Simulation summary

Formula & System & Functional & Remark & Result \\
\hline
bare monoclinic HfO2(-111) & surface Hf atom (bonded to 6 O, and to F of the adsorbate; 1.0 Å below the adsorbate-free surface's top heavy atom; one of 3 alike) beside reacted NF3 (split into NO (with O from the slab, with no bond to the surface) and 3 × F (on Hf)), coverage 0.76 per nm² & PBEsol ΔSCF on r²SCAN+rVV10 geometries & its lab check passed, but had no case like this; other products may be lower; less sure for a transition metal in a compound & Hf 4f7/2 chemical shift referenced to the substrate's own Hf 4f7/2 line 0.17 eV \\
(101) surface of α-cristobalite SiO$_{2}$ with a single-silanol density of 4.9 nm⁻² & Hf atom (in Cl2Hf; bonded to 2 Cl, and to 2 O of the surface) of the adsorbed product of the step O-H* + O-HfCl3* → (O)2HfCl2* + HCl (earlier: HfCl4 binds at O-H and loses Cl as HCl), coverage 0.61 per nm² & r²SCAN ΔSCF on r²SCAN+rVV10 geometries & not checked against measurements; the product may have lower forms; less sure for a transition metal in a compound & XPS chemical shift of Hf 4f7/2 vs. Hf bonded to 4 Cl in HfCl$_{4}$(g) -0.97 eV; initial-state contribution to the Hf 4f7/2 core-level shift relative to Hf bonded to 4 Cl in gas-phase HfCl$_{4}$ -0.51 eV; screening term in ΔE$_{B}$(Hf 4f7/2) relative to Hf bound to 4 Cl in HfCl$_{4}$(g) -0.46 eV \\